Simulation summary

Calculations on a magnesium-for-silicon substitution (MgSi) in 3C-carborundum [F4̄3m, #216] (3C polytype, charge +1, spin 3/2, about Td symmetry, nucleus: C with 4 Si at 1.88 to 1.89 Å, 5.97 Å from the atom with the most spin, mean of 12 alike) with PBEsol on HSE06 geometries yield a ¹³C isotropic hyperfine parameter a_iso of 0.40 MHz, a dipolar ¹³C hyperfine coupling constant T (A∥ = a_iso + 2T) of 0.54 MHz and a spin-up minus spin-down electron count in the atom's Voronoi cell of 0.015 electrons.

With PBEsol on HSE06 geometries, we obtain for a beryllium–magnesium defect pair (BeC–MgC) in diamond (carbon) (charge -1, spin 1/2, about Cs symmetry, nucleus: C with 3 C at 1.49 to 1.51 Å and 1 Mg at 1.94 Å, 2.83 Å from the atom with the most spin, mean of 2 alike) a ¹³C isotropic hyperfine parameter a_iso of 25.4 MHz, a dipolar ¹³C hyperfine coupling constant T (A∥ = a_iso + 2T) of 13.1 MHz and a spin-up minus spin-down electron count in the atom's Voronoi cell of 0.114 electrons.